Calculated properties

compound  symmetry  system  method  remark  result
InAg$_{2}$Mg  Fm$\bar{3}$m, cubic  (110) facet, d$_{slab}$ = 7.0 Å  r2SCAN  -  nearest-neighbor distance averaged over all atoms 2.876 Å; vertical distance between the film's topmost and bottommost nuclei 5.125 Å; shortest interatomic distance d$_{min}$ 2.853 Å
Ga$_{4}$Sr$_{3}$  Immm, orthorhombic  (100) facet, d$_{slab}$ = 10.7 Å  r2SCAN  -  nearest-neighbor distance averaged over all atoms 2.838 Å; vertical distance between the film's topmost and bottommost nuclei 8.878 Å; shortest interatomic distance d$_{min}$ 2.421 Å
LaLi$_{2}$NaP$_{2}$  P$\bar{3}$m1, trigonal  (10$\bar{1}$0) facet, d$_{slab}$ = 11.1 Å  HSE06  -  nearest-neighbor distance averaged over all atoms 2.574 Å; vertical distance between the film's topmost and bottommost nuclei 9.982 Å
AlLuO$_{3}$  Pnma, orthorhombic  (001) facet, d$_{slab}$ = 5.1 Å  r2SCAN  -  nearest-neighbor distance averaged over all atoms 1.879 Å; vertical distance between the film's topmost and bottommost nuclei 4.383 Å; shortest interatomic distance d$_{min}$ 1.781 Å
In$_{6}$Y  -  thin (100)-oriented layer, approximately 10 Å thick, with Sn on the outermost In sites  PBEsol  -  nearest-neighbor distance averaged over all atoms 2.893 Å; out-of-plane distance between the outermost atoms 9.020 Å; minimum distance d$_{min}$ from a substitution site to any atom in the rest of the slab 2.929 Å
Ni$_{2}$MoSi$_{3}$  R3m, rhombohedral  (11$\bar{2}$0) facet, d$_{slab}$ = 7.5 Å  r2SCAN  -  nearest-neighbor distance averaged over all atoms 2.298 Å; vertical distance between the film's topmost and bottommost nuclei 5.782 Å; shortest interatomic distance d$_{min}$ 2.235 Å
CuMgCa  P4/nmm, tetragonal  (100) facet, d$_{slab}$ = 8.5 Å  r2SCAN  -  nearest-neighbor distance averaged over all atoms 2.784 Å; vertical distance between the film's topmost and bottommost nuclei 6.627 Å; shortest interatomic distance d$_{min}$ 2.594 Å
CuZrGeAs  P4/nmm, tetragonal  (100) facet, d$_{slab}$ = 3.7 Å  r2SCAN  -  nearest-neighbor distance averaged over all atoms 2.522 Å; vertical distance between the film's topmost and bottommost nuclei 3.006 Å; shortest interatomic distance d$_{min}$ 2.419 Å
Sr2AuN  R-3m  (11-20) surface, 5.7 Å film  r2SCAN  -  nearest-neighbor distance averaged over all atoms 2.623 Å; vertical distance between the film's topmost and bottommost nuclei 4.330 Å; shortest interatomic distance d$_{min}$ 2.352 Å
GeSc$_{2}$Te$_{4}$  I$\bar{4}$m2, tetragonal  (100) facet, d$_{slab}$ = 8.7 Å  r2SCAN  -  nearest-neighbor distance averaged over all atoms 2.800 Å; vertical distance between the film's topmost and bottommost nuclei 6.931 Å; shortest interatomic distance d$_{min}$ 2.669 Å
Mo$_{2}$FeRbO$_{8}$  P$\bar{3}$, trigonal  (10$\bar{1}$0) facet, d$_{slab}$ = 14.8 Å  PBEsol  not the ground state  nearest-neighbor distance averaged over all atoms 1.838 Å; vertical distance between the film's topmost and bottommost nuclei 13.13 Å; shortest interatomic distance d$_{min}$ 1.627 Å
FeSb$_{2}$  Pnnm, orthorhombic  (010) facet, d$_{slab}$ = 16.1 Å  PBEsol  doubtful  nearest-neighbor distance averaged over all atoms 2.502 Å; vertical distance between the film's topmost and bottommost nuclei 14.82 Å; shortest interatomic distance d$_{min}$ 2.426 Å
Al  R$\bar{3}$m, rhombohedral  (11$\bar{2}$0) facet, d$_{slab}$ = 11.4 Å  r2SCAN  -  nearest-neighbor distance averaged over all atoms 2.752 Å; vertical distance between the film's topmost and bottommost nuclei 9.800 Å; shortest interatomic distance d$_{min}$ 2.702 Å
NiHfAs2  -  (100) film, about 10 Å thick (on the ordered crystal's own axes), with P for the outermost As  PBEsol  -  nearest-neighbor distance averaged over all atoms 2.440 Å; out-of-plane distance between the outermost atoms 7.550 Å; minimum distance d$_{min}$ from a substitution site to any atom in the rest of the slab 2.146 Å
Rh5Ge2Si  Pbam  (100) surface, 5.4 Å film  r2SCAN  -  nearest-neighbor distance averaged over all atoms 2.415 Å; vertical distance between the film's topmost and bottommost nuclei 4.317 Å; shortest interatomic distance d$_{min}$ 2.377 Å
W$_{2}$TaS$_{4}$Se$_{2}$  Cm, monoclinic  2D form, 1 layer thick  r2SCAN+D3(BJ)  -  nearest-neighbor distance averaged over all atoms 2.437 Å; out-of-plane distance between the outermost atoms 3.269 Å; cell parameter a 3.279 Å; unit-cell edge length b 17.04 Å
AuPtW  P4/nmm, tetragonal  (101) facet, d$_{slab}$ = 8.1 Å  r2SCAN  -  nearest-neighbor distance averaged over all atoms 2.673 Å; vertical distance between the film's topmost and bottommost nuclei 6.630 Å; shortest interatomic distance d$_{min}$ 2.564 Å
Ga$_{3}$NbTi$_{4}$  I4/mcm, tetragonal  (100) facet, d$_{slab}$ = 10.1 Å  r2SCAN  -  nearest-neighbor distance averaged over all atoms 2.621 Å; vertical distance between the film's topmost and bottommost nuclei 9.187 Å; shortest interatomic distance d$_{min}$ 2.522 Å
tetragonal CeC$_{2}$  -  (110) facet, d$_{slab}$ = 7.9 Å  r2SCAN  -  nearest-neighbor distance averaged over all atoms 1.705 Å; vertical distance between the film's topmost and bottommost nuclei 5.451 Å; shortest interatomic distance d$_{min}$ 1.288 Å
Ru$_{3}$Ti$_{2}$Zr  P4/mmm, tetragonal  (110) facet, d$_{slab}$ = 4.4 Å  r2SCAN  -  nearest-neighbor distance averaged over all atoms 2.528 Å; vertical distance between the film's topmost and bottommost nuclei 2.410 Å; shortest interatomic distance d$_{min}$ 2.490 Å
Sn$_{4}$Ni$_{2}$Pt  R$\bar{3}$m, rhombohedral  (10$\bar{1}$1) facet, d$_{slab}$ = 10.7 Å  r2SCAN  -  nearest-neighbor distance averaged over all atoms 2.609 Å; vertical distance between the film's topmost and bottommost nuclei 9.295 Å; shortest interatomic distance d$_{min}$ 2.550 Å
Fe2Co5Ge  Pbam  (100) surface, 12.2 Å film  PBEsol  -  nearest-neighbor distance averaged over all atoms 2.359 Å; vertical distance between the film's topmost and bottommost nuclei 11.41 Å; shortest interatomic distance d$_{min}$ 2.297 Å
AgCu8  R-3  (0001) surface, 6.3 Å film  r2SCAN  -  nearest-neighbor distance averaged over all atoms 2.554 Å; vertical distance between the film's topmost and bottommost nuclei 4.203 Å; shortest interatomic distance d$_{min}$ 2.545 Å
Zn$_{4}$Pt$_{5}$W  P4/mmm, tetragonal  (101) facet, d$_{slab}$ = 11.0 Å  PBEsol  -  nearest-neighbor distance averaged over all atoms 2.599 Å; vertical distance between the film's topmost and bottommost nuclei 10.73 Å; shortest interatomic distance d$_{min}$ 2.558 Å